First-principles data

At the DFT-r2SCAN level, the recoil ejection of H2O from the surface of m-HfO2(-111) bearing 2.3 nm⁻² terminal and 2.3 nm⁻² bridging OH, then dosed with 0.8 nm⁻² HCl (surface-normal impulse toward the vacuum on all of H2O, linked to the slab by 1 O–Hf bond, its O located 0.59 Å below the uppermost atom, 1.31 nm² cell at 0 K) shows a pre-recoil O–Hf bond distance between the kicked species and the surface of 2.25 Å, a mean d_O-H within the group before the kick of 0.99 Å, a summed Bader atomic charges of the moiety before the momentum kick of 0.03 e, a q_Bader of the kicked O (before the kick) of -1.34 e and an avg. Bader charge (bonded Hf neighbors, pre-kick) of 2.66 e.